revM11 predicts that MnZn3Te4 (space group P-42m) (-1.6% biaxial strain in the (110) plane) has a calculated energy band gap of 6.50 eV. LDA+U predicts that Cd7ZnTe8 (space group P3m1) has a calculated energy band gap of 0.49 eV. r2SCAN+SOC gives MgGePAs (space group R3m) a calculated energy band gap of 0.00 eV. r2SCAN+rVV10 predicts that YTeH (space group P-6m2) (-3.6% uniaxial strain along [0001], other dimensions held) has a calculated energy band gap of 1.66 eV. LDA predicts that Ti5Al2 (space group C2/m) (at 12 GPa) has a calculated energy band gap of 0.00 eV. RS-DDH predicts that YAgSSe (space group R-3m) has a calculated energy band gap of 2.41 eV. HSE06 predicts that HfRuCu4 (space group F-43m) has a calculated energy band gap of 0.00 eV. AM05 gives Hf2Ta2C3 (space group I4/mmm) a calculated energy band gap of 0.00 eV.